Calculations on the cleavage of the Si–O bond by aqueous OH⁻ in the Si(OH)3-OSiH3 cluster model of SiO2 (1 M etchant, 2 more waters treated explicitly, associative channel) with LC-ωPBE-D3(BJ)/SMD//B3LYP-D4 (remark: this method missed its lab check) yield a Gibbs free energy barrier at 25 °C (largest rise from the reactants or any preceding minimum) of 53.6 kJ/mol and a log10 of the Eyring rate constant per bond (s⁻¹) at 25 °C and 1 M etchant of 3.4.